Task: estimate the DFT-r2SCAN result for a rocksalt (RS) AlN supercell with 18.8 substitutional Mg atoms per 100 cation sites and 6.25 compensating vacancies per 100 N sites (fully relaxed, single Al39Mg9N45 SQS) (remark: the same calculation in r2SCAN+rVV10 missed its lab check).
Answer: relative energy with respect to the wurtzite phase 173.0 meV per formula unit

Q: What does DFT-r2SCAN give for zincblende AlN with 8.33% of the cations replaced by Ti and 8.33% of the anions by C (fully relaxed, single Al44Ti4C4N44 SQS) (remark: not checked against measurements)?
A: The relative energy with respect to the wurtzite phase is 49.6 meV per formula unit.